DFT results

- GaAu$_2$Te$_3$ [Cc, No. 9], Br atom occupying a Te lattice site (Br$_\text{Te}$) (site 3 of 3), 1 in 18: HSE06 density of states within about 0.4 eV of the Fermi level 0.308 states/eV per atom
- AlGdF$_6$ [Fm$\bar{3}$m, No. 225]: PBEsol largest spin moment on one atom 6.859 μB